Simulation summary

PBE predicts that a (0 1 0)-oriented Sn2SiGe3 surface (space group Cm) (slab thickness 4.2 Å, H-passivated) has an ionisation energy of 4.66 eV.

PBE+D3(BJ) gives SnF4 (space group I4/mmm) an ε_s of 8.5.